DFT (PBEsol) predicts that the (100) surface of Ga2AlSb3 (space group Imm2) (8.7 Å film) has a surface energy per unit area of 0.58 J/m². DFT (PBEsol) predicts that a (001) slab of FeMoSi₂ (space group P2₁) (film thickness 9.4 Å) has a mean density of states in a window of roughly ±0.2 eV centred on E_F of 0.937 states/eV per atom, a spin polarization near the Fermi level of -12.46 % and a largest single-site spin moment (m_max) of 1.415 μB.